SiH2(NHtBu)2 adsorbed on bare TiN(111), ending in Ti, molecular adsorption, coverage 0.68 nm⁻² | vdW-DF2 (remark: at best metastable, as a reacted form is lower in r2SCAN+rVV10) | shortest Si-Ti bond length between adsorbate and surface: 2.60 angstrom